Simulation summary

| formula | system | method | remark | result |
|---|---|---|---|---|
| nitrogen incorporated in place of oxygen in an amorphous In-Ga-O network (In-to-Ga ratio of 1 to 1) | O site originally coordinated by two Ga (1.84, 1.84 Å) and one In (2.18 Å), Fermi level at the CBM, referenced to ½N2 and ½O2 | DD-PBE0 | a learned potential made the glass; not checked against measurements, and a related check on crystals missed; one site in one model; includes a lasting rearrangement of the glass | E_form, charge state +1 5.32 eV |
| OC(O)CC(O)CFO on Cu(111) | - | r2SCAN+rVV10//rev-vdW-DF2 | the same calculation in rev-vdW-DF2 missed its lab check; some starts fell apart, so it may be short-lived | formation energy with H2O(g), CH4(g), HF(g) and H2(g) as reference species 8.83 eV |
| interstitial fluorine in amorphous Ga2O3 | site of a twofold-coordinated fluoride anion at charge -1, F–Ga distances of 1.96 and 2.24 Å, Fermi energy at the conduction band edge, with respect to ½F2 | HSE06 | a learned potential made the glass; not checked against measurements; one site in one model | E_form, charge state -1 -4.12 eV |
| AlI2/θ-CuAl2(001) (Al-terminated) | - | RPBE//rev-vdW-DF2 | the same calculation in rev-vdW-DF2 missed its lab check | reaction energy of formation from solid aluminum, gaseous HI and gaseous H2 -2.63 eV |
| Ir(acac)2 adsorbed on Al/Ir-terminated IrAl(110) | acac: acetylacetonate | r2SCAN+rVV10//rev-vdW-DF2 | the same calculation in rev-vdW-DF2 missed its lab check | formation energy relative to Ir(s), CH4(g), H2O(g) and H2(g) 10.72 eV |
| interstitial molecular N2 in amorphous indium gallium oxide (In:Ga = 3:1) | at a site beside a void where it rests at charge 0 as an N2 molecule, with N bonded to In at 2.60 Å, and N bonded to In at 2.49 Å, Fermi level at the conduction band minimum, against N2 gas | HSE06 | a learned potential made the glass; not checked against measurements; without dispersion; one site in one model | E_form, charge state 0 2.09 eV |
| SiCH3* on Si-terminated CoSi2(111) | - | rev-vdW-DF2 | this method missed its lab check | formation energy relative to CH4(g), SiH4(g) and H2(g) -0.54 eV |
| interstitial hydrogen in amorphous InGaZnO4 | mean over 3 sites with 2 In around the hydroxyl's O, Fermi level at the conduction band minimum, against ½H2 | HSE06 | a learned potential made the glass; not checked against measurements | E_form, charge state +1 -0.88 eV |
| a C vacancy near the interface of SiO2 on the polar faces of 4H-SiC | 0.6 Å into the 4H-SiC from interface 2, the C face, (000-1), of 4H-SiC against SiO2, at a site bonded to 4 Si, Fermi level at the VBM of 4H-SiC, against graphite | HISS | one site in one model; the defect moves or rebonds away from this site; not checked against measurements | E_form(q = +2) 0.84 eV; E_form(q = +1) 2.52 eV |
| Ru(CO)3 on the Ru/Si-terminated CsCl-type RuSi(110) surface | - | optB88-vdW//rev-vdW-DF2 | the same calculation in rev-vdW-DF2 missed its lab check | formation energy relative to Ru(s), CH4(g), H2O(g) and H2(g) 4.04 eV |
| interstitial chlorine in amorphous indium zinc oxide (In:Zn = 2:1) | for EF at the CB minimum and ½Cl2 as the reservoir, at the position where Cl settles at charge -1 as chloride, with bond distances of 2.60 Å to Zn and of 2.62 and 2.86 Å to In | r2SCAN | a learned potential made the glass; not checked against measurements; one site in one model; includes a lasting rearrangement of the glass | E_form, charge state -1 -1.19 eV |
| AlClF on the mixed aluminum/cobalt-terminated CoAl (110) surface | - | r2SCAN+rVV10//rev-vdW-DF2 | the same calculation in rev-vdW-DF2 missed its lab check; the slab's lower magnetic state isn't used | formation energy relative to Al(s), HCl(g), HF(g) and H2(g) -4.30 eV |
| atomic hydrogen on the silicon-terminated (112) face of tetragonal MoSi2 precovered with nitrogen at 7.3 atoms/nm² | 1.24 nm² surface supercell | RPBE//rev-vdW-DF2 | the same calculation in rev-vdW-DF2 missed its lab check on clean surfaces; the surface itself rearranges; the layer has a lower arrangement that the search missed; may include a further rebuilding of the surface | formation energy E_f with respect to gaseous H2 -0.46 eV; coverage-induced change in adsorption energy from the clean surface (positive if weaker) 0.02 eV |
| Ni(cyclo[CCHCHCHCH]) adsorbed on Ni/Si-terminated NiSi(010) (axes b < a < c) | - | r2SCAN+rVV10//rev-vdW-DF2 | the same calculation in rev-vdW-DF2 missed its lab check | reaction energy of formation from solid nickel, gaseous CH4 and gaseous H2 5.20 eV |
| an interstitial O2 molecule in amorphous In-Ga-Zn oxide (In:Ga:Zn = 3:1:2) | at a site beside a void where it rests at charge 0 as a triplet O2 molecule, with O bonded to Zn at 2.48 Å, and O bonded to In at 2.46 Å, Fermi level at the conduction band minimum, against O2 gas | HSE06 | a learned potential made the glass; not checked against measurements, and a related check on crystals missed; without dispersion; one site in one model | E_form, charge state 0 1.89 eV; E_form, charge state -1 1.08 eV; E_form, charge state -2 0.51 eV |
| CH2C(O)CHCCHC adsorbed on Rh(111) | - | RPBE//rev-vdW-DF2 | the same calculation in rev-vdW-DF2 missed its lab check | formation energy relative to CH4(g), H2O(g) and H2(g) 8.64 eV |
| oxygen interstitial defect in amorphous In-Ga-Zn oxide of metal composition In:Ga:Zn = 3:1:1 | site with a peroxide configuration at q = 0, one O bonded to two In (2.11, 2.11 Å), the other to Zn (2.06 Å) and In (2.15 Å), EF at the CBM, referenced to ½O2 | DD-PBE0 | a learned potential made the glass; not checked against measurements, and a related check on crystals missed; a single hole may be bound too weakly; one site in one model; a lower form of another sort isn't counted | E_form, charge state -1 0.33 eV |
| SiH2N(CH3)2 on W(110) | - | RPBE//rev-vdW-DF2 | the same calculation in rev-vdW-DF2 missed its lab check | formation energy with CH4(g), NH3(g), SiH4(g) and H2(g) as reference species 0.43 eV |
| CH2NC on Ni-terminated δ-Ni2Si(100), axes b < a < c | - | optB88-vdW//rev-vdW-DF2 | the same calculation in rev-vdW-DF2 missed its lab check | formation energy relative to CH4(g), NH3(g) and H2(g) 3.20 eV |
| CHCHCO on Ru(0001) | - | RPBE//rev-vdW-DF2 | the same calculation in rev-vdW-DF2 missed its lab check | formation energy relative to CH4(g), H2O(g) and H2(g) 4.14 eV |
| interstitial F in amorphous In-Ga-Zn oxide (In:Ga:Zn = 2:3:1) | at a site where it rests at charge -1 as a fluoride ion, with F bonded to Zn at 1.99 Å, In at 2.22 Å, Fermi level at the conduction band minimum, against ½F2 | HISS | a learned potential made the glass; not checked against measurements; one site in one model | E_form, charge state -1 -3.71 eV |
| one F atom replacing one O atom in amorphous In-Ga-Zn oxide (In:Ga:Zn atomic ratio 2:2:1) | average over sites, Fermi energy at the conduction band bottom, with respect to ½F2 and ½O2 | HSE06 (relaxed in HSE06) | a learned potential made the glass; not checked against measurements; some sites trap no further electrons; some of its traps are shallow in r2SCAN, and may ionise in a larger cell | E_form, charge state -1 0.37 eV |
| CCHCHCHCO on Pt(111) | - | optB88-vdW//rev-vdW-DF2 | the same calculation in rev-vdW-DF2 missed its lab check | formation energy relative to CH4(g), H2O(g) and H2(g) 5.52 eV |
| F on O's site in amorphous In-Ga-Zn oxide (In:Ga:Zn = 1:2:1) | at an O site originally bonded to Ga at 1.88 Å, Zn at 2.03 Å, Zn at 2.12 Å, In at 2.32 Å, Fermi level at the conduction band minimum, against ½F2 and ½O2 | HSE06 | a learned potential made the glass; not checked against measurements; one site in one model; includes a lasting rearrangement of the glass | E_form, charge state +1 -0.59 eV; E_form, charge state -1 0.37 eV |